MgS3Zn2 (space group Cmc21)
functional: ensemble Monte Carlo (on r2SCAN's valleys corrected by HSE06)
electron drift velocity reduction from E_peak to 2E_peak: 38 %
maximum electron drift velocity: 1.81 10⁷ cm/s
E-field to attain 90% of max. electron velocity: 71 kV/cm
μ_e along the field (Monte Carlo): 410 cm²/(V s)
field E_peak of maximum electron drift velocity: 92 kV/cm
average electron energy at 100 kV/cm: 0.377 eV